Computed values

GGA-PBEsol gives Ga8N5P3 (space group P3m1) a density of states within about 0.4 eV of the Fermi level of 0.270 states/eV per atom.